Computed values

* baddeleyite-type HfO$_2$, W$_{\mathrm{Hf}}$-V$_{\mathrm{Hf}}$ associate, charge -1, spin 1/2, about C1 symmetry, nucleus: Hf with 7 O at 2.05 to 2.21 Å, 2.11 Å from the atom with the most spin: DFT-HSE06 (remark: this charge is never the stable one; the isotropic part lacks core polarization) ¹⁷⁷Hf A-tensor eigenvalue of smallest magnitude -24.6 MHz, ¹⁷⁷Hf HFC principal value A$_{ii}$ (second largest in magnitude) -24.9 MHz, largest-magnitude principal value of the ¹⁷⁷Hf hyperfine tensor -26.6 MHz